Computed values

crystal  space group  case  theory  result  observed
Si2Bi2Se  P3  -  r²SCAN+rVV10  theoretical density 6.66 g/cc; decomposition energy ΔE$_{d}$ (compound minus competing phases) 69 meV atom⁻¹; E$_{coh}$ 3.58 eV per atom; density of states at the Fermi energy 0.21 per eV per atom  -
Cu5TeS4  P-3m1  -  r²SCAN+rVV10  theoretical density 5.33 g/cc; decomposition energy ΔE$_{d}$ (compound minus competing phases) 17 meV atom⁻¹; E$_{coh}$ 3.78 eV per atom; density of states at the Fermi energy 0.40 per eV per atom  -
YNbCo  #57  -  r2SCAN  theoretical density 6.79 g/cc; decomposition energy ΔE$_{d}$ (compound minus competing phases) 173 meV atom⁻¹; E$_{coh}$ 5.01 eV per atom; density of states at the Fermi energy 0.73 per eV per atom  -
HfMoO$_{4}$  #14  -  r²SCAN+U  theoretical density 7.74 g/cc; decomposition energy ΔE$_{d}$ (compound minus competing phases) 53 meV atom⁻¹  -
Pb$_{3}$Sb$_{2}$  #166  no spin  r²SCAN+rVV10  theoretical density 8.85 g/cc; E$_{coh}$ 3.02 eV per atom; density of states at the Fermi energy 0.188 per eV per atom  -
Y$_{4}$Cu$_{2}$MnFeO$_{10}$  #6  -  r²SCAN+U  theoretical density 5.05 g/cc; decomposition energy ΔE$_{d}$ (compound minus competing phases) 21 meV atom⁻¹  -
BiAuO(SO$_{4}$)  #14  -  r²SCAN+rVV10  theoretical density 7.30 g/cc; decomposition energy ΔE$_{d}$ (compound minus competing phases) 115 meV atom⁻¹; E$_{coh}$ 4.11 eV per atom  -
Ir$_{2}$WTe$_{6}$  #11  -  r²SCAN+rVV10  theoretical density 9.81 g/cc; decomposition energy ΔE$_{d}$ (compound minus competing phases) 66 meV atom⁻¹; E$_{coh}$ 4.49 eV per atom; density of states at the Fermi energy 0.40 per eV per atom  -
PuCmFe$_{4}$  #164  -  r2SCAN  theoretical density 11.85 g/cc; decomposition energy ΔE$_{d}$ (compound minus competing phases) 38 meV atom⁻¹; E$_{coh}$ 4.25 eV per atom; density of states at the Fermi energy 1.23 per eV per atom  -
Mn$_{2}$WAl  #225  -  r²SCAN+rVV10  theoretical density 9.42 g/cc; E$_{coh}$ 4.84 eV per atom; density of states at the Fermi energy 0.376 per eV per atom  -
ilmenite-type CaPbO$_{3}$  #148  -  r²SCAN+rVV10  theoretical density 6.86 g/cc; decomposition energy ΔE$_{d}$ (compound minus competing phases) -13 meV atom⁻¹; E$_{coh}$ 4.79 eV per atom  -
L10 MnIr  #123  -  r2SCAN  theoretical density 15.14 g/cc; decomposition energy ΔE$_{d}$ (compound minus competing phases) -132 meV atom⁻¹; E$_{coh}$ 5.65 eV per atom; density of states at the Fermi energy 0.47 per eV per atom  -
In$_{2}$MoO$_{6}$  #60  -  r2SCAN  theoretical density 6.27 g/cc; decomposition energy ΔE$_{d}$ (compound minus competing phases) 34 meV atom⁻¹; E$_{coh}$ 4.99 eV per atom  -
Cu$_{3}$VO$_{5}$  #12  -  r²SCAN+U  theoretical density 4.78 g/cc; density of states at the Fermi energy 0.191 per eV per atom  -
WRu  Pnma  no spin  r2SCAN  theoretical density 15.99 g/cc; E$_{coh}$ 7.03 eV per atom; density of states at the Fermi energy 0.794 per eV per atom  -
MnCrHf$_{4}$Nb$_{2}$N$_{6}$  #99  -  r2SCAN  theoretical density 11.06 g/cc; E$_{coh}$ 6.68 eV per atom; density of states at the Fermi energy 0.256 per eV per atom  -
Nb$_{2}$V$_{5}$Cu$_{3}$  #10  -  r2SCAN  theoretical density 7.60 g/cc; decomposition energy ΔE$_{d}$ (compound minus competing phases) 73 meV atom⁻¹; E$_{coh}$ 4.76 eV per atom; density of states at the Fermi energy 0.90 per eV per atom  -
Al$_{3}$NbO$_{6}$  #1  -  r2SCAN  theoretical density 4.73 g/cc; decomposition energy ΔE$_{d}$ (compound minus competing phases) 95 meV atom⁻¹; E$_{coh}$ 6.46 eV per atom  -
RbSrNbO$_{4}$  #19  -  r2SCAN  theoretical density 4.52 g/cc; decomposition energy ΔE$_{d}$ (compound minus competing phases) 14 meV atom⁻¹; E$_{coh}$ 5.76 eV per atom  -
LiLaY$_{2}$TiO$_{7}$  #4  -  r2SCAN  theoretical density 5.30 g/cc; decomposition energy ΔE$_{d}$ (compound minus competing phases) 66 meV atom⁻¹; E$_{coh}$ 6.69 eV per atom  -
LiAgGeO$_{2}$  #45  -  r2SCAN  theoretical density 5.41 g/cc; decomposition energy ΔE$_{d}$ (compound minus competing phases) 154 meV atom⁻¹; E$_{coh}$ 4.20 eV per atom  -
Sn$_{2}$Ge$_{2}$Sb$_{5}$  #164  -  r²SCAN+rVV10  theoretical density 6.07 g/cc; decomposition energy ΔE$_{d}$ (compound minus competing phases) 47 meV atom⁻¹; E$_{coh}$ 3.19 eV per atom; density of states at the Fermi energy 0.13 per eV per atom  -
Bi$_{2}$O$_{3}$  #40  no spin  r2SCAN  theoretical density 7.71 g/cc; E$_{coh}$ 3.82 eV per atom  Bi2O3 (P21/c): cohesive energy = 1735.6 kJ/mol, or 3.5977 eV per atom (298 K, enthalpy of atomisation at 298.15 K); Bi2O3 (α (bismite), P21/c): density = 9.371 g/cm³ (X-ray)
BeNi$_{4}$Al$_{6}$SiO$_{16}$  #122  -  r2SCAN  theoretical density 4.55 g/cc; decomposition energy ΔE$_{d}$ (compound minus competing phases) 38 meV atom⁻¹; E$_{coh}$ 5.98 eV per atom  -